According to DFT-PBEsol, Pd_5 cluster on the clean RuO2(110) surface (lowest-energy isomer identified, without surface reaction) (remark: the same calculation in r2SCAN+rVV10 missed its lab check; the slab's magnetism may be an artefact) has an Eb/n relative to isolated adatoms (positive = attractive) of 0.95 eV, a single-atom removal energy, referenced to an isolated adatom on the surface of 1.45 eV, a per-atom energy with the bulk metal as zero of 0.99 eV, a per-atom atomization energy of the supported cluster, to free atoms and the bare surface of 3.45 eV and an E_frag (3 + 2 atoms, fragments adsorbed) of 2.28 eV. According to r2SCAN+rVV10, Fe_2 cluster on the clean MgO(100) surface (lowest-energy isomer identified, without surface reaction) (remark: this method missed its lab check) has an Eb/n relative to isolated adatoms (positive = attractive) of 0.25 eV, a single-atom removal energy, referenced to an isolated adatom on the surface of 0.50 eV, a per-atom energy with the bulk metal as zero of 2.93 eV and a per-atom atomization energy of the supported cluster, to free atoms and the bare surface of 1.96 eV. At the HSE06+D3(BJ)//r2SCAN+rVV10 level, a 6-atom Pd nanocluster on a bare rutile TiO2(110) support (lowest-energy isomer identified, without surface reaction) (remark: the same calculation in r2SCAN+rVV10 missed its lab check; depends on the slab's thickness) shows an Eb/n relative to isolated adatoms (positive = attractive) of 0.73 eV, a per-atom atomization energy of the supported cluster, to free atoms and the bare surface of 2.34 eV and an E_frag (4 + 2 atoms, fragments adsorbed) of 1.50 eV. According to r2SCAN+rVV10, Fe_4 cluster on the clean GaAs(110) surface (lowest-energy isomer identified, without surface reaction) (remark: this method missed its lab check; an atom lies within the surface; rests on an intact structure that is metastable against reacting with the surface) has an Eb/n relative to isolated adatoms (positive = attractive) of 0.61 eV, a single-atom removal energy, referenced to an isolated adatom on the surface of 1.22 eV, a per-atom energy with the bulk metal as zero of 1.48 eV, a per-atom atomization energy of the supported cluster, to free atoms and the bare surface of 3.41 eV and an E_frag (2 + 2 atoms, fragments adsorbed) of 1.64 eV. According to rev-vdW-DF2, a cluster of 5 Mg atoms on the 2×1-reconstructed Si(100) surface with one H adsorbed on each dimer atom (lowest-energy isomer identified, without surface reaction) (remark: the same calculation in r2SCAN+rVV10 missed its lab check; the intact adatom is only metastable; a larger cell may hold a lower, longer shape; rests on an intact structure that is metastable against reacting with the surface) has an Eb/n relative to isolated adatoms (positive = attractive) of 0.17 eV and a single-atom removal energy, referenced to an isolated adatom on the surface of 0.23 eV. At the r2SCAN+rVV10 level, an adsorbed bismuth cluster of 4 atoms on single-layer MoTe2 (lowest-energy isomer identified, without surface reaction) (remark: this method missed its lab check) shows an Eb/n relative to isolated adatoms (positive = attractive) of 1.76 eV, a single-atom removal energy, referenced to an isolated adatom on the surface of 2.97 eV, a per-atom atomization energy of the supported cluster, to free atoms and the bare surface of 2.13 eV and an E_frag (2 + 2 atoms, fragments adsorbed) of 3.14 eV. According to DFT-PBEsol, the Co_2 cluster on the clean wurtzite ZnO(10-10) surface (lowest-energy isomer identified, without surface reaction) (remark: the same calculation in r2SCAN+rVV10 missed its lab check; rests on an intact structure that is metastable against reacting with the surface) has an Eb/n relative to isolated adatoms (positive = attractive) of 0.41 eV, a single-atom removal energy, referenced to an isolated adatom on the surface of 0.81 eV, a per-atom energy with the bulk metal as zero of 2.38 eV and a per-atom atomization energy of the supported cluster, to free atoms and the bare surface of 3.44 eV. At the DFT-PBEsol level, a 2-atom Re cluster on Rh(111) (lowest form found, unreacted with the surface) (remark: the same calculation in r2SCAN+rVV10 missed its lab check) shows an Eb/n relative to isolated adatoms (positive = attractive) of 0.43 eV, a single-atom removal energy, referenced to an isolated adatom on the surface of 0.87 eV, a per-atom energy with the bulk metal as zero of 2.26 eV and a per-atom atomization energy of the supported cluster, to free atoms and the bare surface of 6.52 eV. According to r2SCAN+rVV10, a 4-atom Ta cluster on α-cristobalite SiO2(101) with 2.4 OSiMe3 and 2.4 OH per nm² (lowest form found, unreacted with the surface) (remark: this method missed its lab check; an atom lies within the surface; may include a change of the surface itself; includes the cost of raising sunken adatoms to the surface; rests on an intact structure that is metastable against reacting with the surface) has an Eb/n relative to isolated adatoms (positive = attractive) of 3.63 eV and a single-atom removal energy, referenced to an isolated adatom on the surface of 5.17 eV. At the r2SCAN+rVV10 level, a cluster of 6 gold atoms on the tungsten (110) surface with half a monolayer of oxygen ordered (2×1) in threefold hollow sites (lowest-energy isomer identified, without surface reaction) (remark: this method missed its lab check; a larger cell may hold a lower, longer shape) shows an Eb/n relative to isolated adatoms (positive = attractive) of -0.05 eV, a single-atom removal energy, referenced to an isolated adatom on the surface of 0.11 eV, a per-atom energy with the bulk metal as zero of 0.38 eV, a per-atom atomization energy of the supported cluster, to free atoms and the bare surface of 3.44 eV, an E_frag (4 + 2 atoms, fragments adsorbed) of -0.40 eV and an E_frag (3 + 3 atoms, fragments adsorbed) of -1.19 eV. At the RPBE level, Zn cluster with 6 atoms on Cu(100) (lowest-energy isomer identified, without surface reaction) (remark: the same calculation in r2SCAN+rVV10 missed its lab check; a larger cell may hold a lower, longer shape) shows an Eb/n relative to isolated adatoms (positive = attractive) of 0.07 eV, a single-atom removal energy, referenced to an isolated adatom on the surface of 0.06 eV, a per-atom energy with the bulk metal as zero of -0.17 eV, a per-atom atomization energy of the supported cluster, to free atoms and the bare surface of 0.91 eV, an E_frag (4 + 2 atoms, fragments adsorbed) of 0.10 eV and an E_frag (3 + 3 atoms, fragments adsorbed) of 0.07 eV. According to RPBE, a 3-atom Sb nanocluster on the adsorbate-free NiSi(010) surface (Pnma, b the shortest lattice vector) (lowest-energy isomer located, incl. any surface reaction) (remark: the same calculation in r2SCAN+rVV10 missed its lab check; may include a change of the surface itself; it reacts with the surface, and a lower structure may well be missing; the thin slab distorts; the surface is metastable, as it has a lower form) has an Eb/n relative to isolated adatoms (positive = attractive) of -0.17 eV. At the rev-vdW-DF2 level, a 2-atom Sb cluster on β-Si3N4(10-10) with 4.5 NH2 and 4.5 NH per nm² (lowest-energy isomer identified, without surface reaction) (remark: the same calculation in r2SCAN+rVV10 missed its lab check; may include a change of the surface itself) shows an Eb/n relative to isolated adatoms (positive = attractive) of 1.45 eV, a single-atom removal energy, referenced to an isolated adatom on the surface of 2.90 eV and a per-atom atomization energy of the supported cluster, to free atoms and the bare surface of 2.02 eV. At the r2SCAN+rVV10 level, Ti_2 on clean C54 TiSi2(001) (lowest-energy isomer located, incl. any surface reaction) (remark: this method missed its lab check; may include a change of the surface itself; it reacts with the surface, and a lower structure may well be missing; the thin slab distorts; the surface is metastable, as it has a lower form) shows an Eb/n relative to isolated adatoms (positive = attractive) of -1.39 eV, a per-atom energy with the bulk metal as zero of -0.94 eV and a per-atom atomization energy of the supported cluster, to free atoms and the bare surface of 5.81 eV. At the r2SCAN+rVV10 level, Bi_6 cluster on the clean TiC(100) surface (lowest-energy isomer identified, without surface reaction) (remark: this method missed its lab check; a larger cell may hold a lower, longer shape) shows an Eb/n relative to isolated adatoms (positive = attractive) of 0.52 eV, a single-atom removal energy, referenced to an isolated adatom on the surface of 0.37 eV, a per-atom atomization energy of the supported cluster, to free atoms and the bare surface of 2.79 eV, an E_frag (4 + 2 atoms, fragments adsorbed) of -0.23 eV and an E_frag (3 + 3 atoms, fragments adsorbed) of -0.09 eV. At the r2SCAN+rVV10 level, Au2 adsorbed on single-layer 1T-SnS2 (lowest-energy isomer identified, without surface reaction) (remark: this method missed its lab check; rests on an intact structure that is metastable against reacting with the surface) shows an Eb/n relative to isolated adatoms (positive = attractive) of 0.47 eV and a single-atom removal energy, referenced to an isolated adatom on the surface of 0.93 eV.